{"formula": "Al6Re", "sg": "Cmcm", "xc": "GGA-PBEsol", "remark": "not checked against measurements", "squared Drude plasma energy (along a) [eV²]": 5.24, "squared Drude plasma energy (along b) [eV²]": 11.5, "squared Drude plasma energy (along c) [eV²]": 12.2}
{"formula": "rock-salt lutetium monosulfide", "sg": "Fm-3m", "xc": "r2SCAN+SOC", "remark": "not checked against measurements", "squared Drude plasma energy [eV²]": 53.6}
{"formula": "Au2Be", "sg": "I4/mmm", "xc": "RPBE", "remark": "not checked against measurements", "squared Drude plasma energy (along a) [eV²]": 66.2, "squared Drude plasma energy (along c) [eV²]": 69.6}
{"formula": "CrB-type HfAl", "xc": "GGA-PBEsol", "remark": "not checked against measurements", "squared Drude plasma energy (along a) [eV²]": 39.8, "squared Drude plasma energy (along b) [eV²]": 11.5, "squared Drude plasma energy (along c) [eV²]": 13.8}
{"formula": "hexagonal PtPb", "xc": "RPBE", "remark": "not checked against measurements", "squared Drude plasma energy (along a) [eV²]": 44.2, "squared Drude plasma energy (along c) [eV²]": 26.8}
{"formula": "MoIr3", "sg": "P6_3/mmc", "xc": "GGA-PBEsol", "remark": "not checked against measurements", "squared Drude plasma energy (along a) [eV²]": 30.0, "squared Drude plasma energy (along c) [eV²]": 31.5}
{"formula": "AuIn2", "sg": "Fm-3m", "xc": "r2SCAN meta-GGA", "remark": "not checked against measurements", "squared Drude plasma energy [eV²]": 57.0}
{"formula": "TiSi2-type titanium digermanide", "case": "a < b < c axis setting", "xc": "r2SCAN meta-GGA", "remark": "not checked against measurements", "squared Drude plasma energy (along a) [eV²]": 26.6, "squared Drude plasma energy (along b) [eV²]": 25.1, "squared Drude plasma energy (along c) [eV²]": 24.2}